Computed values

the reactant complex of the gas-phase abstraction Sc(Me-amd)Cp2 + CH3 → Sc(CH3NC(CH2)NCH3)Cp2 + CH4 (doublet; Me-amd: N,N'-dimethylacetamidinate) was studied in r2SCAN-D4//ωB97X-D3(BJ) (remark: not checked against measurements), where its enthalpy at 298 K with respect to the infinitely separated reactants equals -5.2 kJ mol⁻¹.

Within HSE06 at r2SCAN's lattice, a H_i-V_Te pair in sphalerite-type cadmium telluride (charge -1, C2v symmetry, local vibrational mode: the highest of 3, an asymmetric Cd-H-Cd stretch) (remark: the cell may be too small; rough, as the stretch pulls hard on its neighbours) is found to have a harmonic frequency calculated in the 64-atom host supercell with one k-point of 1208 cm^-1.

Within r2SCAN+rVV10, layered hexagonal (held flat) GaN with In on 8.33% of the cation sites (clamped to the wurtzite phase's (0001) plane at 0% biaxial strain, one quasi-random Ga44In4N48 cell) (remark: not checked against measurements) is found to have a cell length a of 3.207 Å and a lattice constant c of 5.124 Å.

Within RPBE//rev-vdW-DF2, the reaction Rh(hfac)(CO)2* → Rh(CF3C(O)CC(CF3)O)(CO)2* + H* on Rh(111) precovered with 11.4 Al per nm² (1.57 nm² cell, hfac: hexafluoroacetylacetonate) (remark: the layer has a lower arrangement that the search missed; the surface itself rearranges; the layer rearranges into a higher form than its reference, and a lower one may exist; the search may have missed a lower arrangement of the layer) is found to have a transition-state energy relative to the gas-phase reactant of -0.82 eV.

Within r2SCAN+rVV10//rev-vdW-DF2, SiH3Cl(ads) → SiH3(ads) + Cl(ads) over O-precovered (13.4 per nm²) Ru/Si-terminated RuSi(110) of the CsCl type (slab area 0.97 × 10⁻¹⁴ cm² per cell) (remark: the same calculation in rev-vdW-DF2 missed its lab check on clean surfaces' barriers; the surface itself rearranges; the layer rearranges into a lower form than its reference; it may split as it lands; the layer has a lower arrangement that the search missed; the barrier may be too high, as the path starts above the reactants' lowest state; counts from the reactant's rearranged layer; the top may be too high, as its layer is in a higher form than the reactant's; may include a further rebuilding of the surface) is found to have an energy barrier for the surface reaction from the adsorbed initial state of 2.44 eV.

Within rev-vdW-DF2, the reaction MoCl5* + Si* → MoCl4* + SiCl* on Mo(321) precovered with 5.4 Si per nm² (1.11 nm² cell) (remark: this method missed its lab check on clean surfaces' barriers; an adsorbed state may be short-lived; it may split as it lands; a lower minimum lies just before the saddle; the top lies below the separated reactants or products) is found to have an E_a relative to separately adsorbed reactants of -0.05 eV.

Within PBEsol, one adsorbed Cl atom on an W(211) substrate (remark: not checked against measurements) is found to have an energy change on adsorbing an isolated atom on the surface (negative if bound) of -4.970 eV.

An N atom (in C4H12N2Ti; bonded to 2 C and Ti, and to Ir of the surface) of the adsorbed product of the step Ti(NMe2)3* → Ti(NMe2)2* + NMe2* (earlier: Ti(NMe2)4 dissociates at its bond to NMe2) on pristine iridium (111) substrate (θ = 0.98 nm⁻²) was studied in RPBE ΔSCF on r2SCAN+rVV10 geometries (remark: its lab check passed, but had no case like this; the product may have lower forms), where its N 1s core-level binding energy relative to E_F (calibrated against one experimental peak) equals 398.52 eV.

Within r2SCAN+rVV10, the etch step (*Ge)GeCl3 + H2O(g) → *GeH + GeCl3(OH)(g) (H2O breaking the last Ge-Ge back bond) on H-Ge(111) surface with each top Ge atom singly terminated (simulation box with 1.25 nm² in-plane area) (remark: its k-points omit Γ, so the gap may be too wide) is found to have an E_HOMO (slab, before reaction, vs. vacuum) of -5.34 eV, an energy of the lowest unoccupied state of the initial slab, referenced to vacuum of -3.85 eV and a top of the slab's occupied states relative to vacuum at the end of the step, with any evolved gas removed of -4.69 eV.

Within HSE06, a Si monovacancy near the interface between SiO2 and Si(111) (d = 8.0 Å into Si from interface 1, 4 bonded Si neighbours) (remark: one site in one model) is found to have a net magnetic moment (spin only) in charge state -1 of 1 μB, a minimum Si–Si distance across the vacancy (q = -1) of 2.81 Å and a Hirshfeld spin population of the most spin-polarized atom, Si, charge state -1 of 0.26 μB.

a shorted MIM capacitor with a wurtzite Al0.67Sc0.33N(0001) dielectric and W(110) electrodes (8 cation planes thick, ordered alloy with zigzag chains of the rarer cation, bcc W strained to fit the film, abrupt single-domain model, with 1 N added for each outermost cation at its top interface, polarized away from the top interface) was studied in r2SCAN+rVV10 (remark: not checked against measurements; an electrode reconstructed), where its P_⊥(mid-film)/P_⊥(bulk) equals 93 %.

Pca2₁ Hf0.5Zr0.5O2 with 6.25% Mg on cation sites, compensated by vacancies on 3.12% of O sites ((111) film, +2% biaxial strain, Hf15Zr15Mg2O62 SQS cell, homogeneous polarization switching via Pbcm with O crossing the cation planes) was studied in PBEsol (remark: not checked against measurements), where its switching barrier E_b equals 169.3 meV per formula unit, its ΔE(reversed − initial), same dopant site occupancy equals 22.8 meV per formula unit and its ferroelectric polarization P_s along c, half of the total reversal 2P_s equals 71.7 μC/cm².

Within HSE06-D3(BJ)//r2SCAN+rVV10, the reaction O-H* + InMe3 → O-InMe2* + CH4 (first ligand exchange) on hydroxylated α-phase Al2O3(0001) at 5.1 terminal plus 5.1 bridging OH per nm² (simulation box cross-sectional area: 1.37 nm2) (remark: r2SCAN+rVV10 missed its lab check on barriers; includes a rearrangement after desorption) is found to have an overall energy barrier including desorption (largest rise from any state to a subsequent one) of 0.60 eV.

Within r2SCAN+rVV10 on rev-vdW-DF2 geometries, an ordered monolayer of the phosphonic acid C12H27O3P (R-PO(OH)2 → RPO3H* + ½ H2, R = dodecyl) on pristine (0001) facet of Ti (coverage 3.85 molecules nm⁻², 2 per surface cell) (remark: not checked against measurements; r2SCAN+rVV10's magnetism here may be an artefact; a packing that reacted further is lower, so the layer may not last; without spin, though the layer may be magnetic) is found to have an energy change per molecule on reaction of the gas with the uncoated surface (negative if energy is released) of -5.05 eV.

Within r2SCAN, an O atom (bonded to 1 In and 2 Ga; 2.42 Å from the defect) at interstitial H (charge +1; as a hydroxyl; nearest metals Ga at 2.4 Å, Ga at 2.5 Å, Ga at 2.6 Å, In at 2.8 Å and Zn at 2.8 Å) in amorphous In-Ga-Zn oxide (In:Ga:Zn = 2:3:1) (remark: not checked against measurements; a learned potential made the glass; without the cell's charged background, about 0.2 eV higher per unit of positive charge; with the core hole its sign may differ) is found to have an initial-state O 1s core-level binding energy shift relative to the O average in the defect-free film of 0.02 eV and a defect-induced initial-state shift in the O 1s binding energy of the same atom of 0.03 eV.

A B atom (in B2H5; bonded to 4 H and B) of reacted B2H6 (split into B2H5 (on O) and H (on Ga)) on bare (010) β-Ga2O3 (θ = 0.73 nm⁻²) was studied in PBEsol ΔSCF on r2SCAN+rVV10 geometries (remark: its lab check passed, but had no case like this; the surface is metastable, as it has a lower form; other products may be lower), where its B 1s binding energy (referenced to the vacuum level of the adsorbate-free surface, calibrated to one measured line) equals 195.59 eV.